compound; symmetry; case; theory; remark; cleaving energy [J m-2]
alpha-SnSe; #62; 2D sheet, 3-layer stack; rev-vdW-DF2; doubtful; 0.47